tetragonal IrGa<sub>4</sub>Al (I4/mcm), Ir-site Ag (Ag<sub>Ir</sub>), 12.5% Ag-doped; TASK; density of electronic states g(E) within roughly 0.4 eV on either side of the Fermi level 0.296 states/eV per atom
orthorhombic Ni<sub>2</sub>Si (dinickel silicide) (Pmmn); HSE06; density of electronic states g(E) within roughly 0.4 eV on either side of the Fermi level 0.242 states/eV per atom
trigonal Nb<sub>3</sub>WSi<sub>2</sub>C<sub>6</sub> (P3m1), Nb-site Ta (Ta<sub>Nb</sub>) (site 1 of 3), on 1 of 9 sublattice sites; PBEsol; density of electronic states g(E) within roughly 0.4 eV on either side of the Fermi level 0.443 states/eV per atom
trigonal AuCu<sub>2</sub>Sn<sub>3</sub> (P-3m1); HSE06; density of electronic states g(E) within roughly 0.4 eV on either side of the Fermi level 0.267 states/eV per atom
tetragonal NbVAl<sub>2</sub> (P4/mmm), neutral Al vacancy defect (Va<sub>Al</sub>), supercell of 32 atoms; PBEsol; density of electronic states g(E) within roughly 0.4 eV on either side of the Fermi level 0.722 states/eV per atom
monoclinic Y<sub>5</sub>ZrN<sub>6</sub> (C2/m), N-site B (B<sub>N</sub>) (site 1 of 2), on 1 of 18 sublattice sites; HSE06; density of electronic states g(E) within roughly 0.4 eV on either side of the Fermi level 0.087 states/eV per atom
hexagonal TaNb<sub>2</sub>WS<sub>8</sub> (P-6m2); GFN1-xTB (tight binding); density of electronic states g(E) within roughly 0.4 eV on either side of the Fermi level 0.679 states/eV per atom
trigonal Pt<sub>5</sub>SSe<sub>8</sub>Te (P3m1); r2SCAN+D3(BJ)+SOC; density of electronic states g(E) within roughly 0.4 eV on either side of the Fermi level 0.252 states/eV per atom
tetragonal Ca<sub>3</sub>Cu (P4/mmm); r2SCAN+SOC; density of electronic states g(E) within roughly 0.4 eV on either side of the Fermi level 0.875 states/eV per atom
tetragonal Ta<sub>3</sub>Pd<sub>7</sub>Au<sub>2</sub> (I4/mmm), neutral Au antisite on the Pd site (Au<sub>Pd</sub>) (next to 2 Au, 6 Pd and 4 Ta), supercell of 24 atoms; r2SCAN+rVV10+SOC; density of electronic states g(E) within roughly 0.4 eV on either side of the Fermi level 0.497 states/eV per atom
hexagonal Ni<sub>6</sub>CuGe (P-6m2), Ni-site Fe (Fe<sub>Ni</sub>) (site 1 of 2), on 1 of 18 sublattice sites; MS-PBEl; density of electronic states g(E) within roughly 0.4 eV on either side of the Fermi level 0.833 states/eV per atom; spin polarization P close to the Fermi level -45.30 %; net μ<sub>spin</sub> per cell 9.921 μB; largest atomic spin magnetic moment 2.911 μB
trigonal Ta<sub>2</sub>Mo<sub>2</sub>Se<sub>5</sub>Te<sub>3</sub> (P3m1); HSE06; density of electronic states g(E) within roughly 0.4 eV on either side of the Fermi level 0.153 states/eV per atom; spin polarization P close to the Fermi level -16.35 %; largest atomic spin magnetic moment 0.489 μB
trigonal SrPt<sub>2</sub>CuSi<sub>2</sub> (P-3m1), Si-site As (As<sub>Si</sub>), on 1 of 8 sublattice sites; r2SCAN; density of electronic states g(E) within roughly 0.4 eV on either side of the Fermi level 0.334 states/eV per atom
monoclinic Ti<sub>5</sub>Ta<sub>3</sub>C<sub>4</sub> (Cm), C-site B (B<sub>C</sub>) (next to 2 Ta and 4 Ti), on 1 of 8 sublattice sites; PBEsol; density of electronic states g(E) within roughly 0.4 eV on either side of the Fermi level 0.606 states/eV per atom
Nb2SC MAX phase (P63/mmc), neutral He interstitial, 32-atom cell; PBEsol; density of electronic states g(E) within roughly 0.4 eV on either side of the Fermi level 0.437 states/eV per atom
tetragonal ScAlGeSe (I-4m2); TM; density of electronic states g(E) within roughly 0.4 eV on either side of the Fermi level 0.368 states/eV per atom; excess enthalpy over a mechanical mixture of P4/mmm Sc<sub>2</sub>GeSe and P4/mmm Al<sub>2</sub>GeSe 98.70 meV atom⁻¹
hexagonal BaPt<sub>3</sub>Cu<sub>2</sub> (P6/mmm), neutral interstitial H atom (H<sub>i</sub>), supercell of 36 atoms; r2SCAN+SOC; density of electronic states g(E) within roughly 0.4 eV on either side of the Fermi level 0.464 states/eV per atom
TiMoN (P4/nmm); MVS; density of electronic states g(E) within roughly 0.4 eV on either side of the Fermi level 0.534 states/eV per atom
trigonal TiMo<sub>3</sub>Ga<sub>2</sub>C<sub>2</sub> (P3m1); PBEsol; density of electronic states g(E) within roughly 0.4 eV on either side of the Fermi level 0.491 states/eV per atom
tetragonal Ti<sub>3</sub>Pd<sub>5</sub> (P4/mmm); HISS; density of electronic states g(E) within roughly 0.4 eV on either side of the Fermi level 0.431 states/eV per atom
Pt2CuZn (I4/mmm), neutral Pt vacancy, 32-atom cell; r2SCAN; density of electronic states g(E) within roughly 0.4 eV on either side of the Fermi level 0.394 states/eV per atom
triclinic Pt<sub>5</sub>Se<sub>7</sub>Te<sub>3</sub> (P1), Te-site Br (Br<sub>Te</sub>) (site 3 of 3), on 1 of 6 sublattice sites; HSE06+D3(BJ); density of electronic states g(E) within roughly 0.4 eV on either side of the Fermi level 0.237 states/eV per atom
triclinic BaCu<sub>8</sub>P<sub>4</sub> (P-1); PBEsol; density of electronic states g(E) within roughly 0.4 eV on either side of the Fermi level 0.318 states/eV per atom
hexagonal Mg<sub>4</sub>IrNiIn<sub>2</sub> (P-6m2); PBEsol; density of electronic states g(E) within roughly 0.4 eV on either side of the Fermi level 0.477 states/eV per atom
La4GaSn3 (Pmm2), Zn substituting for Ga, 1 in 4; PBEsol; density of electronic states g(E) within roughly 0.4 eV on either side of the Fermi level 0.894 states/eV per atom
Fe3Co4Si (I4/mmm); r2SCAN; density of electronic states g(E) within roughly 0.4 eV on either side of the Fermi level 0.389 states/eV per atom; spin polarization P close to the Fermi level -28.02 %; largest atomic spin magnetic moment 3.150 μB
Ta7Mo (Pmmm), neutral Ta vacancy (site 4 of 5), 32-atom cell; r2SCAN; density of electronic states g(E) within roughly 0.4 eV on either side of the Fermi level 1.115 states/eV per atom
orthorhombic FeCuIr<sub>4</sub>Al<sub>8</sub> (Pmmm); PBEsol; density of electronic states g(E) within roughly 0.4 eV on either side of the Fermi level 0.409 states/eV per atom; excess enthalpy over a mechanical mixture of P4/mmm FeIr<sub>2</sub>Al<sub>4</sub> and P4/mmm CuIr<sub>2</sub>Al<sub>4</sub> -0.045 meV atom⁻¹
orthorhombic SrMg<sub>5</sub>Zn<sub>2</sub> (Immm), Mg-site Cu (Cu<sub>Mg</sub>) (10-fold site), on 1 of 15 sublattice sites; HSE06; density of electronic states g(E) within roughly 0.4 eV on either side of the Fermi level 0.417 states/eV per atom
orthorhombic V<sub>12</sub>NiSi<sub>3</sub> (Pmmm), neutral Si antisite on the vanadium site (Si<sub>V</sub>) (site 1 of 5), supercell of 32 atoms; HISS; density of electronic states g(E) within roughly 0.4 eV on either side of the Fermi level 0.599 states/eV per atom
rhombohedral La<sub>6</sub>RuIr<sub>2</sub>Rh (R3), La-site Y (Y<sub>La</sub>) (site 2 of 2), on 1 of 18 sublattice sites; HISS; density of electronic states g(E) within roughly 0.4 eV on either side of the Fermi level 0.450 states/eV per atom
hexagonal IrAl<sub>3</sub> (P6<sub>3</sub>/mmc), Al-site Ga (Ga<sub>Al</sub>) (11-fold site), 1.85% Ga-doped; r2SCAN; density of electronic states g(E) within roughly 0.4 eV on either side of the Fermi level 0.191 states/eV per atom